DFT results

crystal  symmetry  system  functional  remark  result  lab value
CaSn2O5  Cmcm  neutral point defect V(Sn), 48-site supercell  HLE17  -  theoretical max. energy gap near E_F 1.313 eV; theoretical energy gap between occupied and unoccupied states 1.313 eV  -
Cu2SiS3  Cmc21  -  PBEsol+D3  -  theoretical max. energy gap near E_F 1.164 eV; theoretical energy gap between occupied and unoccupied states 1.164 eV  Cu2SiS3 (phase not stated): band gap 2.56 eV
Ba6ZrO8  I4/mmm  K substituting for Ba, 1 in 12  HSE12  -  theoretical max. energy gap near E_F 3.688 eV; theoretical energy gap between occupied and unoccupied states 0.000 eV; net spin magnetic moment per cell 1 μB; largest on-site spin moment 0.354 μB  -
CsMg4Bi3  P4/mmm  point defect Zn(Mg), 1 of 16 replaced  HSE06  -  theoretical max. energy gap near E_F 1.146 eV; theoretical energy gap between occupied and unoccupied states 1.146 eV  -
Mg3Cd2Zn3O8  Pm  point defect Al(Zn) (site 3 of 3), 1 of 6 replaced  HSE06  -  theoretical max. energy gap near E_F 2.026 eV; theoretical energy gap between occupied and unoccupied states 0.000 eV  -
InGa5Al2N8  C222  -  DD-r²SCANH  -  theoretical max. energy gap near E_F 3.556 eV; theoretical energy gap between occupied and unoccupied states 3.556 eV  -
RbKAuP  Ama2  neutral point defect H(i), 32-site supercell  HSE06  -  theoretical max. energy gap near E_F 1.393 eV; theoretical energy gap between occupied and unoccupied states 0.000 eV  -
Ca7Mg2SN5  P1  distant pair  optB86b-vdW  -  theoretical max. energy gap near E_F 0.787 eV; theoretical energy gap between occupied and unoccupied states 0.420 eV  -
SrFeO6I  P312  -  r²SCAN+rVV10  not the ground state  theoretical max. energy gap near E_F 1.205 eV; theoretical energy gap between occupied and unoccupied states 1.205 eV  -
Al6NP4As  Pm  neutral point defect N(P) (site 1 of 4), 24-site supercell  mBEEF  -  theoretical max. energy gap near E_F 0.570 eV; theoretical energy gap between occupied and unoccupied states 0.570 eV  -
HMnOCl  Cmc21  neutral point defect V(O), 32-site supercell  LDA  -  theoretical max. energy gap near E_F 1.760 eV; theoretical energy gap between occupied and unoccupied states 1.760 eV  -
MgZnSiO4  Pmc21  -  r2SCAN  -  theoretical max. energy gap near E_F 4.321 eV; theoretical energy gap between occupied and unoccupied states 4.321 eV  -
beta-SeO2  -  point defect Fe(Se) (site 1 of 2), x_Fe = 12.5%  DD-r²SCANH  doubtful  theoretical max. energy gap near E_F 2.470 eV  -
Zn6SeTe5  Cm  neutral point defect V(Te) (site 5 of 5), 36-site supercell  HSE06  -  theoretical max. energy gap near E_F 1.949 eV; theoretical energy gap between occupied and unoccupied states 1.949 eV  -
MgCd6ZnSe8  I-4m2  neutral Zn-on-Cd antisite, 32-atom cell  r2SCAN  -  theoretical max. energy gap near E_F 1.303 eV; theoretical energy gap between occupied and unoccupied states 1.303 eV  -
CsNaHgTe2  C2/m  neutral point defect V(Na), 30-site supercell  r²SCAN+D4  -  theoretical max. energy gap near E_F 1.814 eV; theoretical energy gap between occupied and unoccupied states 0.000 eV  -